When the reaction Si2H6 → SiH2(SiH3)* + H* on amorphous HfO2 with 6.7×10¹⁴ OH/cm² (10 Pa gas pressure, 1.19 nm² cell) is calculated with transition-state theory on ωB97M-V//r2SCAN+rVV10 (remark: r2SCAN+rVV10 missed its lab check on sticking probabilities; a lower path may exist; one patch of a glass that a learned potential made; other bonds change too; the saddle may be that of another motion; with estimated vibrations), the log10 of the rate constant of the reaction from the adsorbed state in s⁻¹ (250 °C) is 0.4.